We ran HISS on CdGd₃O [R-3m] (uniaxial strain ε = -3% along [0001]) and found that its largest spin moment on one atom is 7.071 μB.
When HgCoC4N4Se4 [I-4] is calculated with LDA, the largest spin moment on one atom is 2.374 μB.
We ran r²SCAN+D3(BJ) on CuSn₃Zn₂O₆ [Cmm2] (remark: doubtful) and found that its largest spin moment on one atom is 0.605 μB.
When C₁₀H₂₄N₂NiO₆ [C2] (P = 1 GPa) is calculated with r²SCAN+rVV10, the largest spin moment on one atom is 1.684 μB.
We ran PBEsol on Fe2Cr3O12 [P21/c] (remark: not the ground state) and found that its largest spin moment on one atom is 3.711 μB.
We ran SCAN on Rb2CoF6 [Fm-3m] and found that its largest spin moment on one atom is 3.457 μB.
When VMoS₂Se₂ [R3m] is calculated with HSE06+D3(BJ), the largest spin moment on one atom is 1.187 μB.
When Co₂PtSiO₄ [Fmm2] is calculated with OFR2, the largest spin moment on one atom is 2.494 μB.
When FeNbGe2 [Pmmn] (spins parallel) is calculated with rev-vdW-DF2, the largest spin moment on one atom is 2.456 μB.
When InZnVF₆ [P312] (collinear AFM, moments changing sign from one (10-11) plane to the next) is calculated with HSE06, the largest spin moment on one atom is 1.876 μB.
When V₃S₂Te₄ [P3m1] (collinear AFM, moments changing sign from one (11-20) plane to the next) is calculated with HSE06, the largest spin moment on one atom is 1.387 μB.
We ran PBEsol on CrPSiO [Pmc2₁] (udud magnetic order) and found that its largest spin moment on one atom is 3.544 μB.